Computed values

1. Li2CoFeAlS5 (P1): r2SCAN meta-GGA volume 19.5 Å³/atom
2. V2O2(AsO4) (P212121): r²SCAN+U volume 11.1 Å³/atom